Within r²SCAN with spin–orbit coupling, monoclinic Ba₂As₂O₅ in P2₁/c, No. 14 is found to have an energy separation of the spin-split valence bands of 0.00 meV, a linear spin-splitting coefficient for holes of 0.00 eV Å, a conduction band spin-splitting energy of 0.00 meV and a CB spin-splitting coefficient α of 0.00 eV Å.